We ran PBEsol on CsAlSiO4 (C2) and found that its ρ is 3.671 g/cm3 and its average nearest-neighbor distance is 1.847 Å.
We ran r2SCAN on HfZr2TiO8 (Cm) (under uniaxial strain of -1.2% in the [100] direction) and found that its strain energy per atom is 0.710 meV per atom and its σ (uniaxial, tension positive) is -1.340 GPa.